Simulation summary

| compound | space group | functional | result |
|---|---|---|---|
| Rh5Ir | Cmmm, no. 65 | DFT-r2SCAN | average QTAIM charge of Rh 0.03 e; average QTAIM charge of Ir -0.15 e |
| SrCu2Sn2 | C2/m, no. 12 | DFT-r2SCAN | average QTAIM charge of Sr 1.39 e; average QTAIM charge of Cu -0.41 e; average QTAIM charge of Sn -0.29 e |
| Ba2AgO2F | R-3m, no. 166 | DFT-r2SCAN | average QTAIM charge of Ag 0.36 e; average QTAIM charge of Ba 1.56 e; average QTAIM charge of O -1.30 e; average QTAIM charge of F -0.88 e |
| Sc6As3P2Te | C2/m, no. 12 | DFT-r2SCAN | average QTAIM charge of Sc 1.67 e; average QTAIM charge of As -1.71 e; average QTAIM charge of P -1.81 e; average QTAIM charge of Te -1.27 e |
| black dioptase (CuSiO3) | R-3 | DFT-r2SCAN | average QTAIM charge of Cu 1.22 e; average QTAIM charge of Si 3.33 e; average QTAIM charge of O -1.52 e |
| Sr2Pd3Ge5 | Ibam, no. 72 | DFT-r2SCAN | average QTAIM charge of Sr 1.39 e; average QTAIM charge of Pd -0.69 e; average QTAIM charge of Ge -0.14 e |
| TiTa | P2_1/m, no. 11 | DFT-r2SCAN | average QTAIM charge of Ti 0.65 e; average QTAIM charge of Ta -0.65 e |
| Y8Ge3PS4 | R-3m, no. 166 | DFT-r2SCAN | average QTAIM charge of Y 1.79 e; average QTAIM charge of Ge -2.05 e; average QTAIM charge of P -1.95 e; average QTAIM charge of S -1.55 e |
| C7H6K3N3O4PbS3 | P2_1/m, no. 11 | r2SCAN+rVV10 | average QTAIM charge of K 0.88 e; average QTAIM charge of Pb 1.38 e; average QTAIM charge of C 0.68 e; average QTAIM charge of O -1.29 e; average QTAIM charge of N -1.43 e; average QTAIM charge of H 0.06 e |
| Ca2RhPtZn | Imm2, no. 44 | DFT-r2SCAN | average QTAIM charge of Ca 1.35 e; average QTAIM charge of Rh -1.20 e; average QTAIM charge of Pt -1.50 e; average QTAIM charge of Zn 0.00 e |
| NH4I3 | Pnma, no. 62 | r2SCAN+rVV10 | average QTAIM charge of N -1.15 e; average QTAIM charge of H 0.48 e; average QTAIM charge of I -0.25 e |
| MnZn | P4/nmm | DFT-r2SCAN | average QTAIM charge of Mn 0.23 e; average QTAIM charge of Zn -0.23 e |
| ErCo(CN)6 | P6_3/mmc, no. 194 | DFT-r2SCAN | average QTAIM charge of Er 2.31 e; average QTAIM charge of Co 1.02 e; average QTAIM charge of C 0.95 e; average QTAIM charge of N -1.50 e |
| TiMo | Amm2, no. 38 | DFT-r2SCAN | average QTAIM charge of Ti 0.91 e; average QTAIM charge of Mo -0.91 e |
| CsIn2Sn2Br7 | Imm2, no. 44 | r2SCAN+rVV10 | average QTAIM charge of Cs 0.88 e; average QTAIM charge of In 0.73 e; average QTAIM charge of Sn 1.13 e; average QTAIM charge of Br -0.66 e |
| Ba5SrMg4 | P4/mmm, no. 123 | DFT-r2SCAN | average QTAIM charge of Ba 0.85 e; average QTAIM charge of Sr -0.22 e; average QTAIM charge of Mg -1.00 e |
| SrMg2P2 | P-3m1, no. 164 | DFT-r2SCAN | average QTAIM charge of Sr 1.45 e; average QTAIM charge of Mg 1.61 e; average QTAIM charge of P -2.33 e |
| VFeRhGa | F-43m | DFT-r2SCAN | average QTAIM charge of V 1.08 e; average QTAIM charge of Fe -0.09 e; average QTAIM charge of Rh -1.14 e; average QTAIM charge of Ga 0.15 e |
| K2Se5S4 | P1, no. 1 | r2SCAN+rVV10 | average QTAIM charge of K 0.84 e; average QTAIM charge of Se -0.15 e; average QTAIM charge of S -0.23 e |
| Ba8Pt4Au | Cm, no. 8 | DFT-r2SCAN | average QTAIM charge of Ba 1.04 e; average QTAIM charge of Pt -1.81 e; average QTAIM charge of Au -1.09 e |
| Sc2MgGa2 | P4/mbm, no. 127 | DFT-r2SCAN | average QTAIM charge of Sc 1.44 e; average QTAIM charge of Mg 1.18 e; average QTAIM charge of Ga -2.03 e |
| Y3InN | Pm-3m, no. 221 | DFT-r2SCAN | average QTAIM charge of Y 1.50 e; average QTAIM charge of In -2.41 e; average QTAIM charge of N -2.10 e |
| Sn5AsSe4 | I4/m, no. 87 | r2SCAN+rVV10 | average QTAIM charge of Sn 0.88 e; average QTAIM charge of As -0.84 e; average QTAIM charge of Se -0.89 e |
| Cs4CaNi3F12 | R-3m, no. 166 | r2SCAN+U | average QTAIM charge of Cs 0.92 e; average QTAIM charge of Ca 1.68 e; average QTAIM charge of Ni 1.46 e; average QTAIM charge of F -0.81 e |
| Sr4Ag2N | I4/mmm, no. 139 | DFT-r2SCAN | average QTAIM charge of Sr 1.31 e; average QTAIM charge of Ag -1.61 e; average QTAIM charge of N -2.01 e |
| strontium selenate | Cmcm, no. 63 | DFT-r2SCAN | average QTAIM charge of Sr 1.71 e; average QTAIM charge of Se 2.98 e; average QTAIM charge of O -1.17 e |
| Na3Ti2VSe6 | C2/m, no. 12 | DFT-r2SCAN | average QTAIM charge of Na 0.85 e; average QTAIM charge of Ti 1.69 e; average QTAIM charge of V 1.30 e; average QTAIM charge of Se -1.21 e |
| MgVRh | P4/nmm, no. 129 | DFT-r2SCAN | average QTAIM charge of Mg 1.33 e; average QTAIM charge of V 0.73 e; average QTAIM charge of Rh -2.06 e |
| LaPu2O6 | Cm, no. 8 | r2SCAN+U | average QTAIM charge of La 2.17 e; average QTAIM charge of Pu 2.57 e; average QTAIM charge of O -1.22 e |
| PtH2Br4 | P-1, no. 2 | r2SCAN+rVV10 | average QTAIM charge of Pt 0.37 e; average QTAIM charge of H 0.28 e; average QTAIM charge of Br -0.23 e |
| SrLaAgIn | F-43m, no. 216 | DFT-r2SCAN | average QTAIM charge of Sr 1.30 e; average QTAIM charge of La 1.28 e; average QTAIM charge of Ag -1.12 e; average QTAIM charge of In -1.47 e |
| Al(NO3)3·6H2O | C2/c, no. 15 | r2SCAN+rVV10 | average QTAIM charge of N 0.89 e; average QTAIM charge of H 0.66 e; average QTAIM charge of Al 2.62 e; average QTAIM charge of O -0.88 e |